Computed values

- NbGaGe (Fdd2, No. 43), (100) slab, slab: large: RPBE adsorption energy of H by RPBE -0.20 eV
- Pd7B3 (P6_3mc, No. 186): DFT (PBEsol) shear modulus 61 GPa, Young's modulus 167 GPa